Calculations on a PtIr₃(0001) slab (P6₃/mmc, no. 194) (film thickness 6.7 Å) with DFT (PBEsol) yield a density of states within about 0.2 eV of the Fermi energy of 1.594 states/eV per atom.
Calculations on a film with its surfaces parallel to the (110) planes of Ru₂NbTi (t ≈ 9 Å, outermost Ru atoms replaced with Pt) with DFT (PBE) (remark: doubtful) yield a density of states within about 0.2 eV of the Fermi energy of 0.843 states/eV per atom.
With DFT-LDA, we obtain for a Ni(001) slab (Fm-3m, no. 225) (film thickness 5.2 Å) a density of states within about 0.2 eV of the Fermi energy of 1.629 states/eV per atom, a DOS spin polarization near EF of -79.44 % and a largest on-site spin moment of 0.742 μB.
With DFT (PBE), we obtain for a Cu₅Ni(001) slab (P2/m, no. 10) (film thickness 6.2 Å) a density of states within about 0.2 eV of the Fermi energy of 0.527 states/eV per atom.
Calculations on Zr2OsCu (P4/mmm) with DFT (PBEsol) yield a density of states within about 0.2 eV of the Fermi energy of 0.805 states/eV per atom and a mean Fermi velocity ⟨vF⟩ of 3.275 10⁵ m/s.
With DFT (PBEsol), we obtain for a NiPdGeSi(110) slab (Pmm2, no. 25) (film thickness 9.3 Å) a density of states within about 0.2 eV of the Fermi energy of 0.253 states/eV per atom.
With optB88-vdW, we obtain for a film with its surfaces parallel to the (100) planes of HfSi (t ≈ 14 Å, outermost Hf atoms replaced with Sc) a density of states within about 0.2 eV of the Fermi energy of 0.489 states/eV per atom.
With PBE+SOC, we obtain for diamond-cubic Ge (Fd-3m) (remark: doubtful) a density of states within about 0.2 eV of the Fermi energy of 0.017 states/eV per atom.
Calculations on rutile MoO₂ with RPBE (remark: doubtful: the run may have ended in a false, metastable or unconverged electronic or spin state) yield a density of states within about 0.2 eV of the Fermi energy of 1.201 states/eV per atom and a largest on-site spin moment of 0.005 μB.
Calculations on Cu (Fm-3m) with DFT (PBEsol) yield a density of states within about 0.2 eV of the Fermi energy of 0.296 states/eV per atom and a mean Fermi velocity ⟨vF⟩ of 10.99 10⁵ m/s.
With DFT (r2SCAN), we obtain for a NbTiZrN₃(010) slab (Imm2, no. 44) (film thickness 8.8 Å) a density of states within about 0.2 eV of the Fermi energy of 0.372 states/eV per atom.
With DFT (PBEsol), we obtain for an ordered Hf₀.₅Zr₀.₅C(11-20) slab (P-6m2, no. 187) (film thickness 5.0 Å) (remark: doubtful) a density of states within about 0.2 eV of the Fermi energy of 0.541 states/eV per atom.
Calculations on a (10-10) film of Zn (about 11 Å thick, with Pb for the outermost Zn) with MS2 yield a density of states within about 0.2 eV of the Fermi energy of 0.333 states/eV per atom.
With DFT (PBE), we obtain for a NiSi₂(110) slab (Fm-3m, no. 225) (film thickness 7.7 Å) a density of states within about 0.2 eV of the Fermi energy of 0.250 states/eV per atom.
Calculations on a ZrN(10-10) slab (P6₃/mmc, no. 194) (film thickness 11.0 Å) with DFT (PBEsol) (remark: doubtful) yield a density of states within about 0.2 eV of the Fermi energy of 0.354 states/eV per atom.
With DFT (PBEsol), we obtain for a Sc₂YN₃(10-10) slab (P-3m1, no. 164) (film thickness 5.6 Å) a density of states within about 0.2 eV of the Fermi energy of 0.458 states/eV per atom.
Calculations on the (100) surface of MoPt (Pmma) (4.5 Å film) with DFT (PBE) yield a density of states within about 0.2 eV of the Fermi energy of 1.264 states/eV per atom.
Calculations on the (11-20) surface of Li3InGa (R3m) (6.8 Å film) with DFT (PBEsol) yield a density of states within about 0.2 eV of the Fermi energy of 0.439 states/eV per atom.
Calculations on an Ag₂F(11-20) slab (P-3m1, no. 164) (film thickness 7.2 Å) with DFT-LDA yield a density of states within about 0.2 eV of the Fermi energy of 0.139 states/eV per atom.
With DFT (PBE), we obtain for NiPdSi₂ (P2₁/m, no. 11) a density of states within about 0.2 eV of the Fermi energy of 0.326 states/eV per atom.
Calculations on the (110) surface of Fe5PtNi4 (Pmmm) (8.4 Å film) with AM05 yield a density of states within about 0.2 eV of the Fermi energy of 0.918 states/eV per atom, a DOS spin polarization near EF of -63.99 % and a largest on-site spin moment of 2.966 μB.
With DFT (r2SCAN), we obtain for a rock-salt NbC(001) slab (Fm-3m, no. 225) (film thickness 11.1 Å) a density of states within about 0.2 eV of the Fermi energy of 0.342 states/eV per atom.
With DFT-LDA, we obtain for a NbHfC₂(110) slab (P4/mmm, no. 123) (film thickness 4.5 Å) a density of states within about 0.2 eV of the Fermi energy of 0.333 states/eV per atom.
With optB86b-vdW, we obtain for Nb (Im-3m) a density of states within about 0.2 eV of the Fermi energy of 1.560 states/eV per atom and a mean Fermi velocity ⟨vF⟩ of 5.480 10⁵ m/s.